compound, space group, method, G0W0 electron lifetime at 2 eV [fs], electron inelastic mean free path λ at 2 eV in the G0W0 approximation [nm], electron inelastic mean free path λ at 5 eV in the G0W0 approximation [nm], quasihole lifetime at 2 eV from one-shot GW [fs], G0W0 hole inelastic mean free path at 2 eV [nm]
V3P, #86, G0W0 from r²SCAN, 5.3, 0.5, 0.3, 4.6, 0.4